At the HSE06 ΔSCF on r2SCAN geometries level, an O atom (of a hydroxyl; neighbours Zn at 2.08 Å (which has 4 O), Zn at 2.13 Å (4 O), In at 2.17 Å (5 O); H at 0.971 Å; 0.97 Å from the defect) at interstitial H (charge -1; as a hydroxyl; nearest metals Zn at 2.5 Å, In at 2.6 Å, Zn at 2.6 Å, In at 3.0 Å and Zn at 3.0 Å) in low-density non-crystalline InGaZnO₄ (mass density 4.75 g/cm³) (remark: a learned potential made the glass; it may ionize in a larger cell; metals trap two of the electrons, and in HSE06 such forms are almost never as stable as charge +1; without the cell's charged background, about 0.2 eV higher per unit of positive charge) shows an O 1s binding energy relative to the average for oxygen in the defect-free film of 1.67 eV.